Within r²SCAN+rVV10, SnCaBa₂Se₄ (space group No. 10) is found to have a ⟨V_Bader⟩(Ba) of 27.5 Å^3, a ⟨V_Bader⟩(Ca) of 14.7 Å^3, a ⟨V_Bader⟩(Sn) of 25.1 Å^3 and a ⟨V_Bader⟩(Se) of 38.6 Å^3. Within DFT (r2SCAN), NbZrY₂N₄ (space group No. 10) is found to have a ⟨V_Bader⟩(Y) of 12.6 Å^3, a ⟨V_Bader⟩(Zr) of 11.3 Å^3, a ⟨V_Bader⟩(Nb) of 12.1 Å^3 and a ⟨V_Bader⟩(N) of 13.3 Å^3. Ga₃Mo₄Ta₂C₃ (space group No. 15) was studied in DFT (r2SCAN), where its ⟨V_Bader⟩(Ta) equals 13.4 Å^3, its ⟨V_Bader⟩(Mo) equals 14.0 Å^3, its ⟨V_Bader⟩(Ga) equals 17.0 Å^3 and its ⟨V_Bader⟩(C) equals 9.7 Å^3. Within r²SCAN+U, Cr₂Mg₃Si₃O₁₂ garnet is found to have a ⟨V_Bader⟩(Mg) of 5.1 Å^3, a ⟨V_Bader⟩(Cr) of 7.3 Å^3, a ⟨V_Bader⟩(Si) of 2.8 Å^3 and a ⟨V_Bader⟩(O) of 13.1 Å^3.